Calculated properties

| formula | case | method | remark | result |
|---|---|---|---|---|
| Al substituting for Sc at the coincidence interface of Al3Sc(111) with Ta-terminated WC-type TaN(0001) | one antisite atom per 0.87 nm², matched at 1:4 surface cells, rotated by 0°, TaN strained by -1.6% and -1.6% | DFT-r2SCAN | not checked against measurements; an idealized interface, with no sites tried inside the TaN; the host has moments that may be an artifact; the conductor would break within itself first | free-surface segregation energy from a substitutional site in bulk Al3Sc (negative if bound) (antisite atom on the TaN fracture surface) -0.41 eV |
| Cl substituting for Al at the coincidence interface of Al3Sc(111) with O-terminated α-quartz SiO2(0001) | one solute atom per 0.87 nm², matched at 3:4 surface cells, rotated by 30°, SiO2 strained by 1.7% and 1.7% | DFT-r2SCAN | not checked against measurements; an idealized interface, with no sites tried inside the SiO2; the partner has distorted; a lower structure may exist; a lower, rearranged form isn't counted; the conductor would break within itself first; the fracture surfaces are metastable; the bare oxygen-rich face may have a lower form | free-surface segregation energy from a substitutional site in bulk Al3Sc (negative if bound) (solute on the Al3Sc fracture surface) -4.19 eV |
| S substituting for Al at the coincidence interface of Al3Sc(111) with Si-terminated 3C-SiC(111) | one solute atom per 1.16 nm², matched at 4:13 surface cells, rotated by 13.9°, SiC strained by 4.1% and 4.1% | DFT-r2SCAN | not checked against measurements; an idealized interface, with no sites tried inside the SiC; the conductor would break within itself first; includes a transfer of charge that parted faces wouldn't have | free-surface segregation energy from a substitutional site in bulk Al3Sc (negative if bound) (solute on the SiC fracture surface) -1.58 eV |
| Si replacing Sc at the coincidence interface between Al3Sc(111) and Ti(0001) | one solute atom per 0.87 nm², matched at 1:4 surface cells, rotated by 0°, Ti strained by -1.6% and -1.6% | DFT-r2SCAN | not checked against measurements; an idealized interface, with no sites tried inside the Ti; the conductor would break within itself first | free-surface segregation energy from a substitutional site in bulk Al3Sc (negative if bound) (solute on the Al3Sc fracture surface) -0.97 eV |
| Cl replacing Al at the coincidence interface between Al3Sc(111) and Ru(0001) | one solute atom per 0.87 nm², matched at 3:13 surface cells, rotated by 16.1°, Ru strained by 2.7% and 2.7% | DFT-r2SCAN | not checked against measurements; an idealized interface, with no sites tried inside the Ru; the two sides sheared, so it depends on the coverage; the conductor would break within itself first | free-surface segregation energy from a substitutional site in bulk Al3Sc (negative if bound) (solute on the Ru fracture surface) -3.03 eV |
| Cu substituting for Al at the coincidence interface of Al3Sc(111) with N-terminated TiN(111) | one solute atom per 0.87 nm², matched at 1:4 surface cells, rotated by 0°, TiN strained by -3.4% and -3.4% | DFT-r2SCAN | not checked against measurements; an idealized interface, with no sites tried inside the TiN; the conductor would break within itself first | free-surface segregation energy from a substitutional site in bulk Al3Sc (negative if bound) (solute on the Al3Sc fracture surface) 0.48 eV |